alpha-Al2O3 (space group R-3c), P on Al's site, charge -4, atom: P with 2 O at 1.81 to 2.05 Å and 2 Al at 2.23 to 2.27 Å, part of the defect | r2SCAN ΔSCF (remark: such values missed their lab check, which had only other elements) | P 2p core-level binding energy shift relative to substitutional P on the Al site in charge state +2 -11.02 eV | P 2p BE shift due to initial-state effects, relative to the P-on-Al defect at q = +2 -10.87 eV | final-state contribution to the P 2p core-level shift relative to P on the Al site in charge state +2 -0.15 eV
β-Si3N4, C–P defect pair (CSi–PSi), charge +1, atom: P with 4 N at 1.55 to 1.69 Å, part of the defect | r2SCAN ΔSCF (remark: such values missed their lab check, which had only other elements) | P 2p core-level binding energy shift relative to substitutional P on the Si site in charge state +1 -1.06 eV | P 2p BE shift due to initial-state effects, relative to the P-on-Si defect at q = +1 -1.08 eV | final-state contribution to the P 2p core-level shift relative to P on the Si site in charge state +1 0.02 eV
zinc-blende InP (space group F-43m), vacancy of In next to interstitial H, charge -2, atom: P with 3 In at 2.52 to 2.53 Å, 2.2 Å from the defect | HSE06 ΔSCF on r2SCAN geometries (remark: such values missed their lab check, which had only other elements; one k-point can split like atoms by about 0.3 eV) | P 2p core-level shift relative to the perfect crystal -1.05 eV
2H-WSe2 (space group P63/mmc), P on Se's site next to a vacancy of Se, 2H polytype, at the measured lattice, charge -1, atom: P with 3 W at 2.42 to 2.46 Å, part of the defect | r2SCAN ΔSCF (remark: such values missed their lab check, which had only other elements) | P 2p core-level binding energy shift relative to substitutional P on the Se site in charge state -1 0.04 eV | P 2p BE shift due to initial-state effects, relative to the P-on-Se defect at q = -1 0.08 eV | final-state contribution to the P 2p core-level shift relative to P on the Se site in charge state -1 -0.04 eV
alpha-quartz SiO2, Hf–P defect pair (HfSi–PSi), charge +1, atom: P with 4 O at 1.51 to 1.54 Å, part of the defect | HSE06 ΔSCF on r2SCAN geometries (remark: such values missed their lab check, which had only other elements) | P 2p core-level binding energy shift relative to substitutional P on the Si site in charge state +1 -0.38 eV
4H-SiC (space group P63mc), P on C's site next to interstitial C, 4H polytype, charge -1, on the C site with 4 Si at 1.88 to 1.90 Å, atom: P with 4 Si at 2.12 to 2.16 Å, part of the defect | HSE06 ΔSCF on r2SCAN geometries (remark: such values missed their lab check, which had only other elements) | P 2p core-level binding energy shift relative to substitutional P on the Si site in charge state +1 -4.18 eV
GaP, P self-interstitial (P(i)), charge -1, atom: P with 1 P at 2.12 Å and 2 Ga at 2.25 to 2.29 Å, part of the defect | HSE06 ΔSCF on r2SCAN geometries (remark: such values missed their lab check, which had only other elements) | P 2p core-level shift relative to the perfect crystal -1.39 eV
Ge, Al–P defect pair (AlGe–PGe), at the measured lattice, charge 0, atom: P with 3 Ge at 2.40 to 2.41 Å and 1 Al at 2.41 Å, part of the defect | PBEsol ΔSCF on r2SCAN geometries (remark: such values missed their lab check, which had only other elements; one k-point can split like atoms by about 0.3 eV; less sure, as charge may have moved towards the hole) | P 2p core-level binding energy shift relative to substitutional P on the Ge site in charge state +1 -0.48 eV
wurtzite AlN (space group P63mc), P on Al's site, charge 0, atom: P with 3 N at 1.78 Å, part of the defect | HSE06 ΔSCF on r2SCAN geometries (remark: such values missed their lab check, which had only other elements) | P 2p core-level binding energy shift relative to substitutional P on the Al site in charge state +2 -3.30 eV
zinc-blende Si0.5Ge0.5, P–F defect pair (P(Ge)–F(i)), an ordered alloy, charge 0, atom: P with 4 Si at 2.33 to 2.68 Å, part of the defect | HSE06 ΔSCF on r2SCAN geometries (remark: such values missed their lab check, which had only other elements; one k-point can split like atoms by about 0.3 eV) | P 2p core-level binding energy shift relative to substitutional P on the Ge site in charge state +1 -0.85 eV
GaN, B–P defect pair (BGa–PN), charge 0, atom: P with 1 B at 1.96 Å and 3 Ga at 2.23 Å, part of the defect | r2SCAN ΔSCF (remark: such values missed their lab check, which had only other elements) | P 2p core-level binding energy shift relative to substitutional P on the Ga site in charge state +2 -6.04 eV | P 2p BE shift due to initial-state effects, relative to the P-on-Ga defect at q = +2 -5.59 eV | final-state contribution to the P 2p core-level shift relative to P on the Ga site in charge state +2 -0.45 eV
HfO2/In-terminated InP(001), P atom (bonded to 4 In at 2.55 to 2.56 Å; 7.9 Å into the InP from the interface) in a stack | r2SCAN ΔSCF on HSE06 geometries (remark: atoms' shifts narrowly missed their lab check; one small model of the interface) | EB − ⟨EB⟩ for P 2p (average taken inside the InP) 0.00 eV
m-HfO2, P substitutional on Hf (PHf), charge -1, atom: P with 3 O at 1.65 to 1.70 Å, part of the defect | r2SCAN ΔSCF (remark: such values missed their lab check, which had only other elements) | P 2p core-level binding energy shift relative to substitutional P on the Hf site in charge state +1 -2.76 eV | P 2p BE shift due to initial-state effects, relative to the P-on-Hf defect at q = +1 -2.73 eV | final-state contribution to the P 2p core-level shift relative to P on the Hf site in charge state +1 -0.03 eV
GaP grown pseudomorphically on Si(001), P atom (bonded to 1 Si at 2.30 Å and 3 Ga at 2.36 to 2.41 Å; 1.3 Å into the GaP from the interface) in a stack | HSE06 ΔSCF (remark: atoms' shifts narrowly missed their lab check; one small model of the interface) | EB − ⟨EB⟩ for P 2p (average taken inside the GaP) 0.14 eV